Si, pair made of a Cu interstitial and substitutional Sn, charge 0, spin 1/2, about C2v symmetry, nucleus: Si with 4 Si at 2.36 to 2.39 Å and 1 Cu at 2.44 Å, 2.44 Å from the atom with the most spin, mean of 2 alike; PBEsol on HSE06 geometries (remark: probably depends on the cell's size; the isotropic part lacks core polarization); isotropic ²⁹Si hyperfine coupling a -24.3 MHz; axial ²⁹Si hyperfine coupling b (A∥ = a + 2b) 0.09 MHz
4H-SiC (P63mc), B on C's site next to Ge on Si's site, 4H polytype, charge 0, spin 1/2, on the hexagonal site of Si and the quasi-cubic site of C, about C1 symmetry, nucleus: Si with 4 C at 1.88 to 1.89 Å, 4.81 Å from the atom with the most spin; DD-PBE0 on HSE06 geometries (remark: rough, as it's sensitive to the k-mesh; the isotropic part lacks core polarization); isotropic ²⁹Si hyperfine coupling a 9.60 MHz; axial ²⁹Si hyperfine coupling b (A∥ = a + 2b) -2.76 MHz
beta-Si3N4 (P63/m), Ir interstitial, charge 0, spin 1/2, about C1 symmetry, nucleus: Si with 4 N at 1.72 to 1.77 Å, 2.69 Å from the atom with the most spin; r²SCAN on HSE06 geometries (remark: the isotropic part lacks core polarization); isotropic ²⁹Si hyperfine coupling a 2.07 MHz; axial ²⁹Si hyperfine coupling b (A∥ = a + 2b) -0.32 MHz
zinc-blende SiGe, pair made of a Ga-for-Si substitution and a Ga-for-Si substitution, an ordered alloy, charge -1, spin 1/2, about C2v symmetry, nucleus: Si with 4 Ge at 2.40 Å, 6.05 Å from the atom with the most spin, mean of 2 alike; HSE06 (remark: the cell is far too small for this state; the isotropic part lacks core polarization); isotropic ²⁹Si hyperfine coupling a -4.16 MHz; axial ²⁹Si hyperfine coupling b (A∥ = a + 2b) -3.59 MHz